Simulation summary

At the MEAM (force field) level, Cr8Co [I4/mmm] (+3% biaxial strain in the (001) plane) shows a strain energy per atom of 20.12 meV per atom and a ⟨σ_∥⟩ (tension positive) of 8.563 GPa.

According to MACE-MPA-0+D3(BJ) (machine-learned potential), orthorhombic Ge₂N₂O [Cmc2₁] ([100], [010] shear strain component = +3.38%) has a strain energy per atom of 1.650 meV per atom and a shear component of the stress tensor of 1.154 GPa.

According to mBEEF, elpasolite cesium sodium scandium chloride (-2% equibiaxial strain in (001)) has a strain energy per atom of 4.591 meV per atom and a ⟨σ_∥⟩ (tension positive) of -1.031 GPa.

At the PBEsol level, trigonal BaO₉Sr₂Ti₃ [P3̄m1] (+1.6% axial strain in the [112̄0] direction) shows a strain energy per atom of 2.590 meV per atom and a stress along the uniaxial loading direction (positive for tension) of 4.501 GPa.